low quartz (SiO2), carbon–copper defect pair (C_O–Cu_i), charge 0, spin 1/2, about C1 symmetry, nucleus: O with 2 Si at 1.60 to 1.65 Å, 2.79 Å from the atom with the most spin; HSE06 hybrid DFT; integrated p spin density inside the atomic PAW sphere 0.007 electrons
monoclinic HfO2, iron in an interstitial position (Fe_i), charge 0, spin 1, about C1 symmetry, nucleus: O with 3 Hf at 2.06 to 2.11 Å, 2.41 Å from the atom with the most spin; HSE06 hybrid DFT; integrated p spin density inside the atomic PAW sphere 0.017 electrons
beta-Si3N4, carbon–germanium defect pair (C_N–Ge_Si), charge 0, spin 1/2, on the N site with 3 Si at a mean 1.73 Å, about Cs symmetry, nucleus: N with 2 Si at 1.72 Å and 1 Ge at 1.82 Å, 3.02 Å from the atom with the most spin, mean of 2 alike; HSE06 hybrid DFT; integrated p spin density inside the atomic PAW sphere 0.007 electrons
alpha-Al2O3 in R-3c, germanium–vacancy defect pair (Ge_Al–V_O), charge -2, spin 1/2, about C1 symmetry, nucleus: O with 4 Al at 1.86 to 1.96 Å, 3.0 Å from the atom with the most spin; HSE06 hybrid DFT; integrated p spin density inside the atomic PAW sphere 0.010 electrons